Computed values

We ran optB88-vdW//rev-vdW-DF2 on COOH adsorbed on Rh(211) precovered with 1.7 (EtCp) per nm² (1.78 nm² cell) (remark: the same calculation in rev-vdW-DF2 missed its lab check on clean surfaces; the clean surface's cell may differ in width) and found that its shift in adsorption energy vs. the clean surface (positive if weaker) is -0.19 eV.